When C17H26N2O9 in P1 is calculated with r2SCAN+rVV10, the energy spacing of the two uppermost valence bands is 0.56 eV.